First-principles data

| crystal | symmetry | case | functional | remark | result | lab value |
|---|---|---|---|---|---|---|
| VRb2Cl3F | Immm, no. 71 | (100) face, 6.3 Å film | AM05 | not the ground state | largest on-site spin moment 2.790 μB | - |
| Rh5W | Amm2, no. 38 | (010) face, 8.2 Å film | DFT-r2SCAN | - | vacuum work function 4.45 eV | - |
| Cd3BeS2Te2 | R3m, no. 160 | - | DFT (LDA) | - | calculated occupied-unoccupied gap 0.000 eV | - |
| IrCo5 | P-62m | (10-10) surface, 7.5 Å film | DFT-PBEsol | - | total magnetic moment per atom 1.58 μB per atom | - |
| Pd2PtMn | P4/mmm, no. 123 | neutral Pt-site vacancy, 32-atom cell | PBEsol+DMFT | - | maximum dynamically screened moment of a d shell in the paramagnetic state 4.045 μB; largest instantaneous d-electron local moment 4.135 μB | - |
| RhAgRb2Cl6 | - | film, in (10-10) orientation,, about 12 Å thick (on the ordered crystal's own axes), with K for the outermost Rb | DFT-r2SCAN | - | electron affinity 3.59 eV | - |
| MoV2Nb8 | - | film, in (100) orientation,, about 8 Å thick (on the ordered crystal's own axes), with Ta for the outermost V | DFT-PBEsol | - | N(E) within ~0.2 eV of EF 1.112 states/eV per atom | - |
| MgSnP2O8 | C2/m | - | DFT-r2SCAN | - | lattice parameter a 7.908 Å; b-axis lattice constant 5.261 Å; c 6.538 Å; density 4.066 g/cm³; mean nearest-neighbour distance 1.603 Å; mean interatomic distance between magnesium and its 6 nearest neighbouring atoms 2.119 Å | - |
| CrRh6Sn | P4/mmm | neutral Sn vacancy, 32-atom cell | DFT-r2SCAN | - | N(E) within ~0.4 eV of EF 0.999 states/eV per atom; spin polarization around the Fermi energy 21.38 %; total spin moment ms of the cell 4.772 μB; largest on-site spin moment 2.647 μB | - |
| GeBiSbTe4 | P2 | neutral Bi-on-Te antisite (next to 1 Bi, 1 Ge and 2 Sb), 28-atom cell, from the pure elements | vdW-DF3-opt2 | doubtful: it includes the strain energy of another functional's geometry | formation enthalpy 0.57 eV | - |
| PtNb | - | film, in (100) orientation,, about 9 Å thick, with V for the outermost Nb | DFT-PBEsol | - | mean nearest-neighbour distance 2.626 Å; vertical distance between the top and bottom atoms 6.753 Å; separation between a replacement atom and the closest atom in the rest of the thin film 2.610 Å | - |
| rutile-type RuO2 | - | C-on-O substitution, 1 in 16 | DFT-PBEsol | - | substitutional energy 4.00 eV | - |
| AlIr2HfSr | I-4m2, no. 119 | - | DFT-PBEsol | - | N(E) within ~0.2 eV of EF 0.490 states/eV per atom; G_VRH 40.81 GPa; aggregate Young's modulus Y (VRH) 110.4 GPa; elastic stiffness constant C11 161.6 GPa; elastic stiffness constant C12 98.07 GPa; elastic stiffness constant C13 103.9 GPa | - |
| SnTl2HgI4 | C2/m, no. 12 | - | DFT-HSE06 | - | formation energy from the elements -0.62 eV per atom | - |
| SnGe4C | I-4m2, no. 119 | Ga-on-Ge substitution (next to 2 Ge and 2 Sn), 1 in 20 | DFT-PBEsol | - | N(E) within ~0.4 eV of EF 0.200 states/eV per atom | - |
| Ga3RhCa | I4mm, no. 107 | (100) face, 6.3 Å film | DFT-PBEsol | - | surface energy γ 1.09 J/m² | - |
| Cd2Zn3Te5 | Cm | Ga substituting for Cd (site 2 of 2), 1 in 6 | r2SCAN+D3(BJ) | - | substitutional energy 1.28 eV | - |
| SrPdAuSi2 | I-4m2 | (100) surface, 6.5 Å film | HISS | doubtful: it includes the strain energy of another functional's geometry | surface energy γ 1.03 J/m² | - |
| RhNiCu2 | I-4m2 | (100) surface, 7.3 Å film | DFT-r2SCAN | - | total magnetic moment per atom 0.38 μB per atom | - |
| In3Ag2 | P4/mbm, no. 127 | (100) face, 7.5 Å film | vdW-DF-cx | - | vacuum work function 4.08 eV | - |
| Sc3AsS | P21/m, no. 11 | - | PET-MAD-S 1.6 (machine-learned potential) | - | Debye temperature derived from elastic moduli 452.4 K | - |
| GeSi7C2 | Cm | - | AM05 | - | N(E) within ~0.4 eV of EF 0.098 states/eV per atom | - |
| CsKS2 | P-62m | - | TPSS | - | average electron effective mass 0.57 m0 | - |
| AgAu5Sb | P4/mmm, no. 123 | neutral Ag-site vacancy, 28-atom cell, from the pure elements | DFT-HSE06 | doubtful: it includes the strain energy of another functional's geometry | formation enthalpy 0.71 eV | - |
| Sc3SeS2 | Immm | (001) surface, 5.6 Å film | DFT-PBEsol | - | surface energy γ 1.29 J/m² | - |
| Al2Gd2SrO7 | I4/mmm, no. 139 | neutral Al-site vacancy, 48-atom cell | DFT-PBEsol | - | mean radial displacement of the defect's first coordination shell (positive outward) 0.096 Å; largest displacement of a host atom 0.311 Å | - |
| ordered Si0.5Ge0.5 | R3m, no. 160 | - | DFT-HSE06 | - | calculated widest gap in the density of states around EF 0.983 eV; calculated occupied-unoccupied gap 0.983 eV | Si0.5Ge0.5 (alloy, amorphous): optical gap 1.45 eV (film, hydrogenated a-Si,Ge:H, about 50 at.% Ge, glow discharge, Tauc plot) |
| Al4MgSr | P6/mmm, no. 191 | - | DFT-HSE06 | doubtful: it includes the strain energy of another functional's geometry | formation energy from the elements -0.15 eV per atom | - |
| ordered InP0.5As0.5 | Pca21, no. 29 | - | DFT-PBEsol | without LO-TO splitting | top zone-centre optical mode 320 cm^-1 | - |
| BiYO4 | P2/c, no. 13 | - | DFT-r2SCAN | - | separation of the closest pair of atoms 2.028 Å | - |
| CdI2-type SiS2 | - | Mo-on-Si substitution, 1 in 9 | r2SCAN+rVV10 | - | total spin moment ms of the cell 2 μB; largest on-site spin moment 1.381 μB | - |
| InSbSe3 | - | neutral Sb-on-In antisite in a sheet, 35-atom cell | HISS | doubtful | electron affinity 4.40 eV | - |